First-principles data

SiBAsO6 (P212121) by r2SCAN+rVV10 -> magnetic moment 0.00 μB per atom
Sr15In2Sn15O32 (Amm2) by HSE06+D3 -> magnetic moment 0.00 μB per atom
Mg2PdO4 (Imma) by r2SCAN+rVV10 -> magnetic moment 0.00 μB per atom
Zr7Rh3B16 (R-3m) by r2SCAN -> magnetic moment 0.00 μB per atom
NaSr7Al4Nb4O24 (P-43m) by r2SCAN -> magnetic moment 0.00 μB per atom
G-phase Hf6Pd16Si7 by LDA -> magnetic moment 0.00 μB per atom
Cu2CdGeTeS3 (Cm) by r2SCAN+rVV10 -> magnetic moment 0.00 μB per atom
Hg5Ta2Te2S2 (P-3m1) by r2SCAN (remark: the magnetic order is undecided) -> magnetic moment 0.13 μB per atom
K2ZnSe2 (Ibam) by r2SCAN -> magnetic moment 0.00 μB per atom
FePt2Hg (P4/mmm) by r2SCAN -> magnetic moment 0.00 μB per atom
Mg5RuTe36O78 (P3) by r2SCAN -> magnetic moment 0.00 μB per atom
Pd4B (P63/mmc) by r2SCAN -> magnetic moment 0.00 μB per atom